Computed values

Compound & Symmetry & Case & Method & Remark & Elastic stiffness coefficient c33 [GPa] & Elastic stiffness coefficient c44 [GPa] & Poisson's ratio from the Hill-averaged bulk and shear moduli & Longitudinal wave velocity of the polycrystalline aggregate [km s⁻¹] & Aggregate shear-wave velocity V_S [km s⁻¹] & Debye temperature derived from elastic moduli [K] \\
\hline
CdNaF3 & R3c & on the lattice of NaHgF3 & DFT (LDA) & doubtful: it relaxed to a cell whose proportions differ from the given one's by over 8% & 59.09 & 15.25 & 0.356 & 4.214 & 1.994 & 282.6 \\
InCuBr4 & I-4 & - & DFT-PBEsol & - & 18.16 & 8.86 & 0.215 & 1.829 & 1.102 & 115.9 \\